Computed values

B2GP-PLYP-D3(BJ)//ωB97X-D3(BJ) gives the dissociative attachment process e + PH2(CF3) → H⁻ + PH(CF3) in the gas phase (remark: not checked against measurements) a thermochemical reaction threshold ΔE(0 K) of 2.90 eV.
CCSD(T)//ωB97X-D3(BJ) predicts that the gas-phase dissociative ionization e⁻ + SiHEt3 → SiEt3 + H⁺ + 2 e⁻ (remark: not checked against measurements) has a thermochemical reaction threshold ΔE(0 K) of 17.60 eV.
CCSD(T)//ωB97X-D3(BJ) gives the polar dissociation of an isolated VCl3(SH) molecule to VCl2(SH)⁺ and Cl⁻ by electron impact (remark: not checked against measurements; some of this molecule's thresholds have a large triples correction; spin-contaminated) a thermochemical reaction threshold ΔE(0 K) of 8.66 eV.
B2GP-PLYP-D3(BJ)//ωB97X-D3(BJ) gives the gas-phase dissociative ionization e⁻ + GaMe(NMe2)2 → Ga(NMe2)2 + CH3⁺ + 2 e⁻ (remark: not checked against measurements) a thermochemical reaction threshold ΔE(0 K) of 13.01 eV.
ωB97M-V//ωB97X-D3(BJ) predicts that the polar dissociation of an isolated ReO3Cl molecule to ReO2Cl⁺ and O⁻ by electron impact (remark: not checked against measurements) has a thermochemical reaction threshold ΔE(0 K) of 14.13 eV.
CCSD(T)//ωB97X-D3(BJ) gives the dissociative attachment process e + GeH2(OH) → H⁻ + GeH(OH) in the gas phase (remark: not checked against measurements) a thermochemical reaction threshold ΔE(0 K) of 1.06 eV.
B2GP-PLYP-D3(BJ)//ωB97X-D3(BJ) predicts that dissociative ionization of gaseous WCl3 into WCl2 + Cl⁺ + 2 e⁻ by electron impact (remark: not checked against measurements; a ground state's spin is unsure) has a thermochemical reaction threshold ΔE(0 K) of 17.39 eV.
r2SCAN-D4//ωB97X-D3(BJ) gives the gas-phase dissociative ionization e⁻ + Mn(MeCp)(CO)2 → Mn(MeCp)(CO) + CO⁺ + 2 e⁻ (remark: not checked against measurements; a ground state's spin is unsure) a thermochemical reaction threshold ΔE(0 K) of 15.57 eV.
B2GP-PLYP-D3(BJ)//ωB97X-D3(BJ) predicts that the gas-phase ion-pair formation e⁻ + CuHF → CuH⁺ + F⁻ + e⁻ (remark: not checked against measurements) has a thermochemical reaction threshold ΔE(0 K) of 9.47 eV.
r2SCAN-D4//ωB97X-D3(BJ) gives the gas-phase ion-pair formation e⁻ + In(CH2Ph)Cl2 → InCl2⁻ + CH2Ph⁺ + e⁻ (remark: not checked against measurements) a thermochemical reaction threshold ΔE(0 K) of 6.02 eV.
ωB97M-V//ωB97X-D3(BJ) predicts that the gas-phase dissociative electron attachment e⁻ + Co(CO)2(NO)(CNMe) → Co(CO)(NO)(CNMe)⁻ + CO (CNMe: methyl isocyanide) (remark: not checked against measurements; the double hybrid and the other functionals disagree; spin-contaminated) has a thermochemical reaction threshold ΔE(0 K) of 0.17 eV.
ωB97M-V//ωB97X-D3(BJ) predicts that the gas-phase ion-pair formation e⁻ + CoCp(NH3) → CoCp⁻ + NH3⁺ + e⁻ (remark: not checked against measurements; a structure keeps a stray imaginary mode) has a thermochemical reaction threshold ΔE(0 K) of 10.75 eV.
r2SCAN-D4//ωB97X-D3(BJ) predicts that the gas-phase ion-pair formation e⁻ + CoF2Cl → CoF2⁺ + Cl⁻ + e⁻ (remark: not checked against measurements) has a thermochemical reaction threshold ΔE(0 K) of 9.68 eV.
B2GP-PLYP-D3(BJ)//ωB97X-D3(BJ) gives F-atom loss on electron ionization of gaseous MoF3(NH2) (products: MoF2(NH2)⁺ + F + 2 e⁻) (remark: not checked against measurements) a thermochemical reaction threshold ΔE(0 K) of 12.97 eV.
CCSD(T)//ωB97X-D3(BJ) gives SiH3⁻ formation from gaseous Sc(SiH3)Cl2 by electron-induced ion-pair dissociation, leaving ScCl2⁺ (remark: not checked against measurements) a thermochemical reaction threshold ΔE(0 K) of 8.23 eV.
r2SCAN-D4//ωB97X-D3(BJ) gives the dissociative attachment process e + SiH2Br2 → Br⁻ + SiH2Br in the gas phase (remark: not checked against measurements) a thermochemical reaction threshold ΔE(0 K) of 0.52 eV.